According to r2SCAN+rVV10//rev-vdW-DF2, the reaction Al(C2H5)2(hfac)* → Al(C2H5)(hfac)* + C2H5* on Al-terminated θ-CuAl2(001) (hfac: hexafluoroacetylacetonate) (remark: the same calculation in rev-vdW-DF2 missed its lab check; the barrier may be too low, as DFT didn't follow the whole path) has a barrier height from the adsorbed reactant to the transition state of 0.48 eV and an apparent activation barrier, referenced to the gas-phase reactant of -2.18 eV.
At the optB88-vdW//rev-vdW-DF2 level, *RuCl4 → *RuCl3 + *Cl over Ru(0001) (remark: the same calculation in rev-vdW-DF2 missed its lab check; it probably has a faster way to split; further bonds break past the saddle) shows a barrier height from the adsorbed reactant to the transition state of 0.27 eV and an apparent activation barrier, referenced to the gas-phase reactant of -5.77 eV.
According to r2SCAN+rVV10//rev-vdW-DF2, *CH<sub>2</sub>CO → *CHCO + *H over Ni(111) (remark: the same calculation in rev-vdW-DF2 missed its lab check) has a barrier height from the adsorbed reactant to the transition state of 0.49 eV and an apparent activation barrier, referenced to the gas-phase reactant of -1.16 eV.
At the rev-vdW-DF2 level, *CH<sub>2</sub>CH(CH<sub>2</sub>)O → *CH<sub>2</sub>CHCH<sub>2</sub> + *O over Mo(110) (remark: this method missed its lab check) shows a barrier height from the adsorbed reactant to the transition state of 0.08 eV.
According to r2SCAN+rVV10//rev-vdW-DF2, I atom transfer from adsorbed SiI<sub>2</sub>OH to the Si-terminated (112) surface of tetragonal MoSi<sub>2</sub>, leaving SiIOH* (remark: the same calculation in rev-vdW-DF2 missed its lab check) has a barrier height from the adsorbed reactant to the transition state of 0.17 eV.
At the rev-vdW-DF2 level, the reaction TaCp(CO)* → Ta(CO)* + (Cp)* on Al-terminated Al3Ta(110) (remark: this method missed its lab check; only an estimate, as no saddle converged) shows a barrier height from the adsorbed reactant to the transition state of 2.64 eV.
According to RPBE//rev-vdW-DF2, CH<sub>3</sub>N* -> CH<sub>3</sub>* + N* on RhSi(011) with the MnP structure, Si-terminated, in the b < a < c setting has a barrier height from the adsorbed reactant to the transition state of 2.28 eV.
At the r2SCAN+rVV10//rev-vdW-DF2 level, the reaction MoO2Br2* → MoOBr2* + O* on Si-terminated Mo3Si(110) (remark: the same calculation in rev-vdW-DF2 missed its lab check; it probably has a faster way to split) shows a barrier height from the adsorbed reactant to the transition state of 0.82 eV and an apparent activation barrier, referenced to the gas-phase reactant of -2.80 eV.
At the rev-vdW-DF2 level, the reaction AlH(CH3CH(CH3)O)* → AlH* + CH3CH(CH3)O* on Al-terminated γ-TiAl(110) (remark: this method missed its lab check) shows a barrier height from the adsorbed reactant to the transition state of 0.52 eV.
According to r2SCAN+rVV10//rev-vdW-DF2, the reaction CH3C(CH)NCCH3* → CH3C(CH)N* + CH3C* on Si-terminated CoSi2(111) (remark: the same calculation in rev-vdW-DF2 missed its lab check) has a barrier height from the adsorbed reactant to the transition state of 0.96 eV.
According to r2SCAN+rVV10//rev-vdW-DF2, *CO<sub>2</sub> → *CO + *O on the Al/Co-terminated CoAl(110) facet (remark: the same calculation in rev-vdW-DF2 missed its lab check; the slab's lower magnetic state isn't used) has a barrier height from the adsorbed reactant to the transition state of 0.23 eV and an apparent activation barrier, referenced to the gas-phase reactant of -0.79 eV.
At the RPBE//rev-vdW-DF2 level, *CH<sub>3</sub>CHCH<sub>2</sub> → *CH<sub>3</sub>CHCH + *H on the N/Ti-terminated TiN(100) facet (remark: the reactant is unbound in this method, so this means little) shows a barrier height from the adsorbed reactant to the transition state of 1.31 eV.
According to optB88-vdW//rev-vdW-DF2, *CF<sub>2</sub>O → *CF<sub>2</sub> + *O over Co(0001) (remark: the same calculation in rev-vdW-DF2 missed its lab check) has a barrier height from the adsorbed reactant to the transition state of 0.65 eV and an apparent activation barrier, referenced to the gas-phase reactant of 0.09 eV.
At the rev-vdW-DF2 level, *CF<sub>4</sub> → *CF<sub>3</sub> + *F over Cu(111) (remark: this method missed its lab check) shows a barrier height from the adsorbed reactant to the transition state of 1.81 eV and an apparent activation barrier, referenced to the gas-phase reactant of 1.68 eV.
According to optB88-vdW//rev-vdW-DF2, *CF<sub>2</sub> → *CF + *F over Ir(111) (remark: the same calculation in rev-vdW-DF2 missed its lab check) has a barrier height from the adsorbed reactant to the transition state of 0.33 eV.
According to rev-vdW-DF2, the reaction ScCp2Cl* → ScCpCl* + (Cp)* on Al/Sc-terminated Al3Sc(111) (remark: this method missed its lab check; DFT didn't follow the whole path) has a barrier height from the adsorbed reactant to the transition state of 0.22 eV and an apparent activation barrier, referenced to the gas-phase reactant of -1.17 eV.
At the optB88-vdW//rev-vdW-DF2 level, the reaction Ta(N(CH3)2)2(NH)* → Ta(N(CH3)2)(NH)* + N(CH3)2* on N-terminated ε-TaN(10-11) (remark: the same calculation in rev-vdW-DF2 missed its lab check) shows a barrier height from the adsorbed reactant to the transition state of 1.11 eV.
At the r2SCAN+rVV10//rev-vdW-DF2 level, the reaction Ti(N(CH3)2)2Cl* → Ti(N(CH3)2)Cl* + N(CH3)2* on Al-terminated Al3Ti(110) (remark: the same calculation in rev-vdW-DF2 missed its lab check; may include the slab's own magnetism) shows a barrier height from the adsorbed reactant to the transition state of 0.84 eV.
At the rev-vdW-DF2 level, the reaction RuO3(OH)* → RuO4* + H* on Al-terminated RuAl(100) (remark: this method missed its lab check) shows a barrier height from the adsorbed reactant to the transition state of 1.39 eV.
According to optB88-vdW//rev-vdW-DF2, *SiCl<sub>3</sub>F → *SiCl<sub>2</sub>F + *Cl on the Co/Si-terminated CoSi(100) facet (remark: the same calculation in rev-vdW-DF2 missed its lab check; DFT didn't follow the whole path) has a barrier height from the adsorbed reactant to the transition state of 0.36 eV and an apparent activation barrier, referenced to the gas-phase reactant of -0.31 eV.
At the RPBE//rev-vdW-DF2 level, the reaction Ni(PF3)4* → Ni(PF3)3* + PF3* on Al/Ni-terminated NiAl(110) precovered with 4.9 Al(CH3) per nm² (1.64 nm² cell) (remark: only an estimate, as no saddle converged; the reactant is unbound in this method, so this means little) shows a barrier height from the adsorbed reactant to the transition state of 1.68 eV.
At the r2SCAN+rVV10//rev-vdW-DF2 level, the reaction SiOC(CH3)(CHC(CH3)(O))* → acac* + Si* on Si-terminated NiSi2(111) (acac: acetylacetonate) (remark: the same calculation in rev-vdW-DF2 missed its lab check) shows a barrier height from the adsorbed reactant to the transition state of 1.14 eV.
According to rev-vdW-DF2, the reaction C2H5* → CH3CH* + H* on Sc/Si-terminated ScSi(010) (axes c < a < b) (remark: this method missed its lab check) has a barrier height from the adsorbed reactant to the transition state of 1.65 eV.
According to RPBE//rev-vdW-DF2, the reaction SiH2Cl* → SiHCl* + H* on Rh(211) (remark: a bond is so stretched that an adsorbate may be little more than its pieces) has a barrier height from the adsorbed reactant to the transition state of 0.01 eV.
At the RPBE//rev-vdW-DF2 level, the reaction Mo(NH3)I* → Mo(NH3)* + I* on Mo/N-terminated β-Mo2N(001) shows a barrier height from the adsorbed reactant to the transition state of 0.04 eV.
At the r2SCAN+rVV10//rev-vdW-DF2 level, the reaction CH3CHNC(CH3)NC(CH2)CH3* → CH3C(CH2)NC(CH3)NCCH3* + H* on Ni-terminated δ-Ni2Si(100) (axes b < a < c) (remark: the same calculation in rev-vdW-DF2 missed its lab check) shows a barrier height from the adsorbed reactant to the transition state of 0.97 eV and an apparent activation barrier, referenced to the gas-phase reactant of -2.56 eV.
At the rev-vdW-DF2 level, the reaction SiH2OCH(CH2N(CH3)2)(CH3)* → SiHOCH(CH2N(CH3)2)(CH3)* + H* on Ni/Si-terminated NiSi(111) (remark: this method missed its lab check; the barrier may be too low, as DFT didn't follow the whole path) shows a barrier height from the adsorbed reactant to the transition state of 0.30 eV.
At the rev-vdW-DF2 level, SiFI2* decomposition to SiI2* + F* on the Si termination of C49-TiSi2(021) in the a < c < b cell setting (remark: this method missed its lab check; the surface itself rearranges; only an estimate, as no saddle converged) shows a barrier height from the adsorbed reactant to the transition state of 0.59 eV.
At the rev-vdW-DF2 level, the reaction Pt(CH3)2(cod)* → Pt(CH3)2* + cod* on Si-terminated PtSi(011) (axes b < a < c) (cod: 1,5-cyclooctadiene) (remark: this method missed its lab check; it probably has a faster way to split; DFT didn't follow the whole path; the saddle is mainly another motion than the bond's breaking) shows a barrier height from the adsorbed reactant to the transition state of 1.01 eV and an apparent activation barrier, referenced to the gas-phase reactant of -1.02 eV.
According to rev-vdW-DF2, surface decomposition of SiH<sub>2</sub>OCH<sub>3</sub>* to SiHOCH<sub>3</sub>* + H* on the Si termination of TaSi<sub>2</sub>(10-12) (remark: this method missed its lab check; the surface itself rearranges) has a barrier height from the adsorbed reactant to the transition state of 0.35 eV.